With PBE, we obtain for L10 PtNi (spins ferromagnetic) a volume of 13.4 Å³/atom.